Calculations on Zn on Al's site in CuAu-ordered GaAlAs2 (P-4m2) (an ordered alloy) with DD-RSH-CAM (remark: may be too deep; this method missed its lab check) yield an E(0/−) - E_VBM of 0.31 eV and an E_CBM - E(0/−) of 1.72 eV. Calculations on carbon in an interstitial position (C_i) in ordered Ga0.125Al0.875N (Cm, #8) (an ordered alloy) with r2SCAN with HSE06 band edges (remark: a lower state may be missing; the host's gap may be too narrow) yield an E(2+/+) - E_VBM of 1.89 eV, an E_CBM - E(2+/+) of 3.34 eV, an E(+/0) - E_VBM of 2.97 eV, an E_CBM - E(+/0) of 2.26 eV, an E(0/−) - E_VBM of 3.55 eV and an E_CBM - E(0/−) of 1.68 eV. With r²SCAN, we obtain for zirconium substituting for hafnium (Zr_Hf) in hafnium oxide HfO2 (Pca21, #29) (in its lowest form at each charge) (remark: not checked against measurements) an E(0/−) - E_VBM of 4.81 eV, a d(E_T − E_V)/dp, 0/-1 level of 18 meV/GPa and a ∂(E_CBM − ε(0/-1))/∂P of -7 meV/GPa. With rev-vdW-DF2, we obtain for Se-for-Sn substitution in a freestanding 1T-phase SnSe2 monolayer (remark: an unsure charge correction; such values missed their lab check) an E(2+/0) - E_VBM of -0.44 eV, an E_CBM - E(2+/0) of 1.15 eV and a vacuum-referenced (+2/0) charge transition level of -6.61 eV. Calculations on Pb interstitial in a-Al2O3 (mean over cells' lowest sites) with r2SCAN+rVV10 on r2SCAN geometries (remark: not checked against measurements; a learned potential made the glass; inside a band) yield an E(4+/2+) - E_VBM of -0.40 eV. Calculations on Fe on Ga's site in β-Ga2O3 (C2/m) (on the 4i site with 6 O neighbours at a mean 2.00 Å) with r2SCAN with HSE06 band edges (remark: less sure for a partly filled d or f shell; the host's gap may be too narrow; this method missed its lab check) yield an E(+/0) - E_VBM of 1.37 eV, an E_CBM - E(+/0) of 2.83 eV, an E(0/−) - E_VBM of 4.00 eV and an E_CBM - E(0/−) of 0.19 eV. In experiments on Ga2O3 (β, C2/m), the defect level below the conduction band is 0.8 eV (for Fe, deep acceptor, mainly on octahedral Ga(II) site) and the defect level below the conduction band is 0.8 eV (single crystal, for Fe, acceptor, Fe on Ga site, E2 electron trap, approximate). With dielectric-dependent range-separated hybrid r2SCAN, we obtain for an adatom of Te on free-standing monolayer 2H-MoTe2 (remark: the defect holds the carrier little better than the perfect sheet does; a charge is only barely stable; such values missed their lab check) an E(0/−) - E_VBM of 1.77 eV, an E_CBM - E(0/−) of 0.14 eV and a vacuum-referenced (0/-1) charge transition level of -3.63 eV. With r2SCAN+rVV10+SOC, we obtain for N_Si in free-standing monolayer WSi2N4 (remark: an unsure charge correction; such values missed their lab check) an E(−/2−) - E_VBM of 1.74 eV, an E_CBM - E(−/2−) of 0.48 eV and a vacuum-referenced (-1/-2) charge transition level of -3.47 eV. With HSE, we obtain for carbon in an interstitial position (C_i) in alpha-Al2O3 (R-3c, #167) (net spin 0 μB at charge +4 and 1 μB at charge +3, in a metastable form at charge +3) (remark: the same atoms are lower as another defect; an unsure charge correction) an E(4+/3+) - E_VBM of 5.89 eV and an E_CBM - E(4+/3+) of 2.22 eV. With r2SCAN with HSE06 band edges + a hydrogenic model with r2SCAN's band mass, we obtain for tin substituting for indium (Sn_In) in zinc indium gallium oxide ZnInGaO4 (R3m, #160) (remark: the host's gap may be too narrow; this method missed its lab check) an E(+/0) - E_VBM of 3.00 eV and an E_CBM - E(+/0) of 0.03 eV. With DD-r2SCAN, we obtain for the germanium vacancy (V_Ge) in zinc-blende Si0.5Ge0.5 (an ordered alloy, net spin 0 μB at charge 0 and 1 μB at charge -1) (remark: the same atoms are lower as another defect; the spin is unsure) an E(0/−) - E_VBM of 0.48 eV and an E_CBM - E(0/−) of 0.62 eV. With DD-r2SCAN, we obtain for Al on Zr's site next to N on O's site in HfZrO4 (Pc) (an ordered alloy, in its lowest form at each charge) (remark: not checked against measurements) an E(3+/+) - E_VBM of 2.31 eV, a d(E_T − E_V)/dp, +3/+1 level of -1 meV/GPa and a ∂(E_CBM − ε(+3/+1))/∂P of 14 meV/GPa.